1. an N vacancy near the interface of Al2O3 on GaN(0001), 6.1 Å into the GaN from interface 2, the N face, (000-1), of GaN against Al2O3, at a site bonded to 4 Ga: hybrid DFT (HSE06) (remark: one site in one model) net spin magnetic moment in charge state 0 1 μB, d_min(Ga–Ga) across the vacancy, q = 0 2.90 angstrom, Hirshfeld spin moment of the Ga atom carrying the most spin, charge state 0 0.15 μB
2. interstitial O in an amorphous SiO2 stack with Mo(110) electrodes on both sides and 1.8 extra O per nm², distance 7.3 Å to the electrode's outermost atomic plane, interface 1, in the a-SiO2 layer, 8.9×10¹³ cm⁻²: hybrid DFT (HSE06) (remark: one site in one model; includes another atom's leaving its site; only metastable here; includes a wider rearrangement of the stack; a lone defect's would differ; only one void was searched; not checked against measurements) formation energy at the metal gate Fermi level, chemical potential from O2 molecules 0.43 eV
3. gas-phase protolysis IrCp(CO)2 + HCl → IrCl(CO)2 + CpH: ωB97M-V//ωB97X-D3(BJ) (remark: this method missed its lab check on activation energies; a lower saddle may exist) enthalpy of activation at 298 K (singlet pathway, from separated reactants) 139.3 kJ mol⁻¹
4. a shorted capacitor of polar (Pca21) ZrO2 (001) between Ti-ended TiN(111) electrodes, 8 cation planes thick, rock-salt TiN strained to fit the film, abrupt single-domain model, polarization counted from cubic fluorite: r2SCAN+rVV10 (remark: the same calculation in HSE06 missed its lab check; a band edge is near the Fermi level in r2SCAN+rVV10, so carriers may spill into the film) n-type Schottky barrier with polarisation pointing away from the interface 0.85 eV, n-type SBH (polarization into the interface) 0.23 eV, Φp (P pointing away from the interface) 3.59 eV, hole injection barrier at the electrode to which the polarization points 4.21 eV
5. amorphous form of InGaZnO4, O atom (bonded to 2 In and 1 Ga; 3.08 Å from the defect) at interstitial H (charge +1; as a hydroxyl; nearest metals Ga at 2.5 Å, In at 2.6 Å, In at 2.8 Å, Zn at 2.8 Å and Ga at 2.8 Å): LAK on r2SCAN geometries (remark: such values missed their lab check; a learned potential made the glass; the sign means little, as η is near 1) ¹⁷O QCC (C_Q) -4.76 MHz
6. initially bare Ru(10-10), after adsorbing 13.1 O per nm², reaction 1/2 O2(g) → O(surface), 0.92 nm² cell: rev-vdW-DF2//r2SCAN+rVV10 (remark: r2SCAN+rVV10 missed its lab check; r2SCAN+rVV10's magnetism here may be an artefact) cumulative average reaction energy up to this coverage, starting from zero -2.39 eV, average reaction energy from 8.7 per nm² to this coverage -1.66 eV
7. parallel-stacked MoSe2/WSe2/MoSe2 sandwich structure (AbA BcB AbA), site letters run upward, cations lowercase and anions uppercase, layers constrained to equal in-plane lattice constants: optB86b-vdW (remark: not checked against measurements) van der Waals gap between the facing atomic planes of layers 1 and 2 from the bottom 3.184 angstrom, van der Waals gap between the facing atomic planes of layers 2 and 3 from the bottom 3.184 angstrom
8. uncharged aqueous species [Si(OH)4], singlet, tetrahedral structure: ωB97M-V/SMD//B3LYP-D4 with 12 explicit outer waters mean net charge of the outer water shell from IAO population analysis 0.16 e
9. gas-phase dissociation allyl⁺ → CH2CHCH⁺ (rearranged) + H, parent molecule: allyl radical: ωB97M-V//ωB97X-D3(BJ) (remark: not checked against measurements) D(0 K) 3.81 eV
10. H:InP(001)-2×2, reaction Al(CH3)3(g) + H* → Al(CH3)2* + CH4(g) (exchange with a surface group; the molecule's C atom bonds to the surface group's H atom, and the rest of the molecule stays on the surface) at a surface P atom, one H per dimer, 1.39 nm² cell: RPBE//r2SCAN+rVV10 (remark: not checked against measurements) binding energy before reaction (negative if bound) -0.19 eV, energy of the separated products relative to the separated reactants -0.49 eV, ΔE_rxn from the separated reactants to the adsorbed products, prior to desorption -0.44 eV, desorption energy of the gaseous product -0.05 eV
11. gas-phase dissociative ionization e⁻ + LaCl2(NHMe) → LaCl(NHMe)⁺ + Cl + 2 e⁻: r2SCAN-D4//ωB97X-D3(BJ) (remark: not checked against measurements) thermochemical reaction threshold ΔE(0 K) 10.61 eV
12. t-phase ZrO2 (P42/nmc) with 3.12% Ba (cation-site basis) and 1.56% compensating O vacancies (O-site basis), epitaxial constraint: polar phase (111), biaxial strain -2%, orientation of lowest energy for this phase, 1 SQS, Zr31BaO63: DFT-PBEsol (remark: the same calculation in r2SCAN+rVV10 missed its lab check; the tetragonal cell is distorted, and is tetragonal only on average) orientationally averaged static dielectric constant, clamped cell 38.5, zero-frequency out-of-plane permittivity, strain-clamped, with the fourfold axis roughly 55° from the film normal 40.6, lowest principal clamped static permittivity ε^S 22.0, second-largest principal static permittivity at constant strain 43.2, highest principal static relative permittivity at constant strain 50.3